Simulation summary

At the SevenNet-0 (machine-learned potential) level, NdScO4 in Cm shows a ScO2–NdO2 mixing energy (C2/m endmembers as reference) of 56.56 meV per atom.